Within rev-vdW-DF2//r2SCAN+rVV10, the reaction N-H* + MoCl5 → N-MoCl4* + HCl at a full inhibitor layer of benzoic acid (bound by PhCOOH + NH2* → C7H5O2* + NH3; 4.3 per nm²), less one molecule per cell, on a-Si3N4 with 4.3 NH2/nm² and 4.3 NH/nm² (1.16 nm² cell) (remark: not checked against measurements; its edge-sharing tetrahedra may be unusually reactive; one patch of a glass that a learned potential made; the slab has a lower form) is found to have a saddle-point energy relative to the isolated reactants of 1.46 eV, an activation barrier relative to the adsorbed state of 2.08 eV, a change in transition-state energy due to the inhibitor (inhibited − uninhibited, most favorable site on each) of 2.30 eV, a reaction energy with the products still adsorbed, referenced to the separated reactants of 1.05 eV and a net reaction energy with reactants and products at infinite separation of 0.18 eV. Within r2SCAN+rVV10, the reaction O-H* + Ru(EtCp)(dmpd) → O-Ru(EtCp)* + Hdmpd (Ru(EtCp)(dmpd) = (2,4-dimethylpentadienyl)(ethylcyclopentadienyl)ruthenium) at a full inhibitor layer of (dimethylamino)trimethylsilane (bound by SiMe3(NMe2) + H* → SiC3H9* + C2H7N; 2.8 per nm²) on amorphous SiO2 with 4.1 OH per nm² (1.45 nm² cell) (remark: not checked against measurements; from a constrained structure, not a true saddle; one patch of a glass that a learned potential made; the slab has a lower form) is found to have a saddle-point energy relative to the isolated reactants of 2.18 eV, an activation barrier relative to the adsorbed state of 2.76 eV and a change in transition-state energy due to the inhibitor (inhibited − uninhibited, most favorable site on each) of 2.74 eV. The reaction [C6H5N]H* + HfCp(NMe2)3 → [C6H5N]Hf(C5H5)(NMe2)2* + HNMe2 (HfCp(NMe2)3 = (cyclopentadienyl)tris(dimethylamido)hafnium) at a full inhibitor layer of aniline (bound by aniline + OH* → C6H6N* + H2O; 4.2 per nm²), less one molecule per cell, on amorphous HfO2 with 6.7 OH per nm² (1.19 nm² cell) was studied in rev-vdW-DF2//r2SCAN+rVV10 (remark: not checked against measurements; an unconfirmed saddle; one patch of a glass that a learned potential made), where its saddle-point energy relative to the isolated reactants equals 1.12 eV and its activation barrier relative to the adsorbed state equals 1.85 eV. Within HSE06-D3(BJ)//r2SCAN+rVV10, the reaction [C5H7O2]* + HfCl4 → Cl* + [C5H7O2]HfCl3* at a full inhibitor layer of acetylacetone (enol) (bound by Hacac + OH* → C5H7O2* + H2O; 3.6 per nm²) on amorphous Al2O3 with 7.2 OH per 100 Å² of surface (1.11 nm² cell) (remark: not checked against measurements; an unconfirmed saddle; one patch of a glass that a learned potential made; the slab has a lower form) is found to have a saddle-point energy relative to the isolated reactants of -0.31 eV and an activation barrier relative to the adsorbed state of 1.38 eV. Within optB88-vdW//r2SCAN+rVV10, the reaction HfCp(NMe2)3 → C11H22HfN3* + H* (by C-H scission; HfCp(NMe2)3 = (cyclopentadienyl)tris(dimethylamido)hafnium) at a full inhibitor layer of benzenethiol (bound by PhSH → C6H5* + S* + ½ H2; 1.9 per nm²), less one molecule per cell, on pristine Ru(0001) (1.57 nm² cell) (remark: not checked against measurements) is found to have a saddle-point energy relative to the isolated reactants of -1.10 eV, an activation barrier relative to the adsorbed state of 0.71 eV, a change in transition-state energy due to the inhibitor (inhibited − uninhibited, most favorable site on each) of 1.07 eV and a reaction energy with the products still adsorbed, referenced to the separated reactants of -1.85 eV. The reaction [C4H9S]* + Mo(MeCp)(CO)2(NO) → [C4H9S]Mo(MeCp)(CO)(NO)* + CO (Mo(MeCp)(CO)2(NO) = dicarbonyl(methylcyclopentadienyl)(nitrosyl)molybdenum) at a full inhibitor layer of butanethiol (bound by BuSH → C4H9S* + ½ H2; 5.6 per nm²), less one molecule per cell, on bare TiN(100) slab (1.78 nm² cell) was studied in optB88-vdW//r2SCAN+rVV10 (remark: not checked against measurements; an unconfirmed saddle; other bonds change too; the reference layer relaxed to a lower form), where its saddle-point energy relative to the isolated reactants equals 1.62 eV and its activation barrier relative to the adsorbed state equals 2.37 eV. The reaction MoOCl4 → MoOCl3* + Cl* at a full inhibitor layer of aniline (bound by aniline → C6H6N* + ½ H2; 2.0 per nm²), less one molecule per cell, on bare W(110) (1.48 nm² cell) was studied in rev-vdW-DF2//r2SCAN+rVV10 (remark: not checked against measurements), where its saddle-point energy relative to the isolated reactants equals -6.05 eV, its activation barrier relative to the adsorbed state equals 0.14 eV and its reaction energy with the products still adsorbed, referenced to the separated reactants equals -6.57 eV.